## M-phase (P21/c) Hf0.5Zr0.5O2 (-111) film with 6 layers of metal ions and vacuum on both sides, layer-ordered Hf/Zr, no adsorbates, 1 Ca on Hf sites with 1 O vacancy per 44 Å² cell, dopants in the middle layers
r²SCAN+rVV10 results
remark: not checked against measurements
solution energy per calcium atom from rock-salt CaO, releasing monoclinic HfO2: 1.583 eV per Ca
vacuum-level step change abs(ΔE_vac(doped) − ΔE_vac(undoped)): 0.12 eV

## isolated ZnO(10-10) slab of 6 cation planes built from the P6_3mc wurtzite phase, 2×1 cell, bare, 1 Ca_Zn per 34 Å² cell, dopants in the middle layers
PBEsol on r²SCAN+rVV10 geometries results
remark: not checked against measurements
solution energy (taking up rock-salt CaO and giving off wurtzite ZnO): 0.457 eV per Ca
vacuum-level step change abs(ΔE_vac(doped) − ΔE_vac(undoped)): 0.14 eV